Simulation summary

PBEsol on HSE06 geometries gives tin-site manganese in cassiterite (SnO2) (charge -1, spin 2, approx. C2h) a net spin on all the Mn atoms of 3.57 electrons, a net spin on all the O atoms of 0.33 electrons and a net spin on all the Sn atoms of 0.10 electrons.
PBEsol on HSE06 geometries gives silicon-site manganese in Si2N2O in Cmc2_1, orthorhombic (charge state +1, total spin 1, approximate point group C1) a net spin on all the Mn atoms of 1.64 electrons, a net spin on all the N atoms of 0.23 electrons, a net spin on all the O atoms of 0.06 electrons and a net spin on all the Si atoms of 0.08 electrons.